[r2SCAN meta-GGA] tetragonal (P42/nmc) ZrO2 with Nd on 12.5% of the cation sites and compensating vacancies on 3.12% of the O sites, stress-free, one quasi-random Zr28Nd4O62 cell (remark: not checked against measurements; 4f levels left out): calculated bandgap energy (counting any defect levels) = 4.36 eV